## amorphous indium-gallium oxide (1:5 In:Ga), O atom (neighbours Ga at 1.88 Å (which has 5 O), Ga at 1.96 Å (5 O), In at 2.19 Å (6 O), In at 2.33 Å (6 O)), defect-free, quenched sample 4, 1 eV broadening, energy scale calibrated to ZnO's measured peak
LAK with a full core hole on r2SCAN geometries results
remark: such values missed their lab check; a learned potential made the glass
oxygen K-edge photoabsorption onset (defined by σ reaching 0.25 Mb): 532.71 eV
center of gravity of the O K-edge absorption from 528 to 548 eV: 538.89 eV
location of the 1st of 3 maxima in the O K-edge absorption cross-section: 534.1 eV
photon energy of O K-edge absorption peak 2 of 3: 536.9 eV
hν at O K-edge XAS peak 3 of 3: 541.2 eV

## OH-terminated α-cristobalite SiO2(101) with 4.9 OH nm⁻² as single silanols, reaction O-H* + Ta(OMe)5 → O-Ta(OMe)4* + MeOH (first ligand exchange), 1.63 nm² cell
r2SCAN+rVV10 results
ZPE contribution to Ea (from the adsorbed state): -0.07 eV
ZPE(TS) − ZPE(separated reactants): -0.07 eV
ΔZPE of adsorption prior to reaction: 0.00 eV
ΔE_ZPE of reaction, separated products minus separated reactants: -0.02 eV

## oxidation of the Si–Si bond in the silicon cluster model SiH(SiH3)F-SiH3 by ClO⁻ in aqueous solution, 3 further explicit waters, etchant at 1 mol/L, multistep oxidation
ωB97M-V/C-PCM//B3LYP-D4 results
remark: this method missed its lab check; the change with temperature is unreliable; only the oxidant's O transfer was searched, and its Cl transfer may be much faster
common logarithm of the transition-state theory (TST) rate per bond per second in 1 molar etchant at 80 °C: 6.5

## the aqueous cleavage of the Si-H bond of SiH3-H by water (helped by NH3), 3 further explicit waters, etchant at 1 mol/L, an alternative to the lowest path found, associative path
PBE0-D3(BJ)/SMD//B3LYP-D4 results
remark: this method missed its lab check
Gibbs free energy of activation ΔG‡ at 25 °C for the greatest climb from the reactants or any previously reached minimum: 81.7 kJ mol⁻¹

## amorphous gallium-zinc oxide (5:1 Ga:Zn), O atom (bonded to 3 Ga and 1 Zn at 1.94 to 2.04 Å), defect-free, quenched sample 8
r2SCAN results
remark: such values missed their lab check; a learned potential made the glass
¹⁷O QCC (C_Q): 1.63 MHz
electric field gradient asymmetry parameter: 0.44

## α-germanium, substitutional Ag, at the measured lattice, charge +1
r2SCAN results
remark: such values missed their lab check; the ground state's spin is unsure; one k-point can split like atoms by about 0.3 eV
initial-state Ge 2p core-level binding energy shift relative to the pristine crystal for an atom 2.4 Å from the defect center: -0.64 eV
initial-state Ge 2p core-level binding-energy shift relative to the perfect crystal, averaged over 3 atoms 2.5 Å from the defect center: 0.09 eV
mean Ge 2p BE shift vs. defect-free bulk in the initial-state approximation (3 atoms 4.0 Å from the defect centre, lower-valued of 2 groups at this distance): -0.07 eV
mean Ge 2p BE shift vs. defect-free bulk in the initial-state approximation (6 atoms 4.0 Å from the defect centre, higher-valued of 2 groups at this distance): 0.18 eV
initial-state Ge 2p core-level binding-energy shift relative to the perfect crystal, averaged over 2 atoms 4.1 Å from the defect center: 0.03 eV
initial-state Ge 2p core-level binding energy shift relative to the pristine crystal for an atom 4.7 Å from the defect center: 0.12 eV

## BaZrO3 (perovskite, 8 f.u.) with Ga-for-Zr substitution (×1) and interstitial H (×1), lowest arrangement found, stress-free, space group Pm
r2SCAN+rVV10 results
remark: not checked against measurements; its symmetry isn't settled
mean Ba–X distance (X = bonded atom): 2.947 angstrom
shortest Ba–X bond (X = any bonded atom): 2.807 angstrom
effective coordination number (ECoN) of Ba: 11.8
maximum deviation of barium from its ideal crystallographic position: 0.10 angstrom
mean Zr–X distance (X = bonded atom): 2.095 angstrom
shortest Zr–X bond (X = any bonded atom): 2.012 angstrom

## amorphous 5:1:3 indium-gallium-zinc oxide, Ga atom (bonded to 4 O; 3.63 Å from the defect) at interstitial H (charge -1; as H on metal; nearest metals Zn at 1.7 Å, In at 1.9 Å, Zn at 2.5 Å, Ga at 2.9 Å and In at 3.2 Å)
r2SCAN results
remark: not checked against measurements; a learned potential made the glass; usually not the lowest form at this charge; without the cell's charged background, about 0.2 eV higher per unit of positive charge; with the core hole its sign may differ
initial-state Ga 1s core-level shift (CLS) from the mean Ga binding energy in the defect-free film: 0.13 eV
change in the atom's initial-state Ga 1s binding energy on introducing the defect: 0.02 eV

## gaseous Mn2(CO)10, name: dimanganese decacarbonyl
PBE0-D3(BJ)//ωB97X-D3(BJ) results
remark: the double hybrid and the other functionals disagree
adiabatic ionization energy: 7.87 eV

## reaction Ru(Me-amd)2(CO)2* → Ru(Me-amd)(CO)2* + Me-amd* on Ru(10-15) precovered with 11.8 H per nm², 1.69 nm² cell, Me-amd: N,N'-dimethylacetamidinate
rev-vdW-DF2 results
remark: this method missed its lab check on clean surfaces' barriers; an adsorbed state may be short-lived; the barrier may be far too high, as the path may not begin at the reactant's lowest pose; the saddle has no imaginary mode on a rigid slab
Ea from the adsorbed reactant: 0.63 eV

## amorphous indium-zinc oxide (1:2 In:Zn), In atom (bonded to 5 O; to 6 O without the defect; 2.28 Å from the defect) at an O vacancy holding one H (charge -1; as H on metal; the missing O was bonded to 1 In and 3 Zn; nearest metals Zn at 1.9 Å, Zn at 2.1 Å, In at 2.3 Å, Zn at 2.4 Å and Zn at 2.8 Å)
r2SCAN results
remark: such values missed their lab check, which had only other elements; a learned potential made the glass; it may ionize in a larger cell; metals trap two of the electrons, and in HSE06 such forms are almost never as stable as charge +1
indium-115 quadrupolar coupling C_Q: 316 MHz
electric field gradient asymmetry parameter: 0.26

## reaction Rh(C2H4)2(acac)(g) + 16 H2O(g) → Rh(s) + 9 CO2(g) + 47/2 H2(g), acac: acetylacetonate
RPBE//rev-vdW-DF2 results
remark: this method missed its lab check, putting depositions too far uphill
electronic contribution to the reaction energy: 6.90 eV
ΔG at 200 °C with each gas at 1 bar: -5.33 eV
ΔG at 300 °C with each gas at 1 bar: -7.01 eV
ΔG at 400 °C with each gas at 1 bar: -8.74 eV